Ru (0001), bare, reaction [C4H10Si]* + Ru(tmm)(CO)3 → [C4H10Si]Ru(tmm)(CO)2* + CO (Ru(tmm)(CO)3 = tricarbonyl(trimethylenemethane)ruthenium) at a full inhibitor layer of butylsilane (bound by SiH3(nBu) → SiC4H10* + H2; 6.3 per nm²), less one molecule per cell,, 1.57 nm² cell, gas at 10 Pa by transition-state theory on optB88-vdW//r2SCAN+rVV10 (remark: not checked against measurements; a structure isn't fully relaxed; from a constrained structure, not a true saddle; the final products' energy is unknown; the reference layer relaxed to a lower form; with estimated vibrations) => log10(net TOF / s⁻¹) at 150 °C, without competing reactions -75.9, log10(net TOF / s⁻¹) at 250 °C, without competing reactions -61.6, log10(net TOF / s⁻¹) at 350 °C, without competing reactions -51.9
W (110), bare, reaction HfCp(NMe2)3 → C11H22HfN3* + H* (by C-H scission; HfCp(NMe2)3 = (cyclopentadienyl)tris(dimethylamido)hafnium) at a full inhibitor layer of (dimethylamino)dimethyl(octyl)silane (bound by SiMe2(nOct)(NMe2) → SiC11H26N* + CH3*; 1.3 per nm²), 1.48 nm² cell, gas at 10 Pa by transition-state theory on r2SCAN+rVV10 (remark: not checked against measurements; an unconfirmed saddle; assumes that the H is carried off; with estimated vibrations) => log10(net TOF / s⁻¹) at 150 °C, without competing reactions -9.8, log10(net TOF / s⁻¹) at 250 °C, without competing reactions -9.3, log10(net TOF / s⁻¹) at 350 °C, without competing reactions -8.9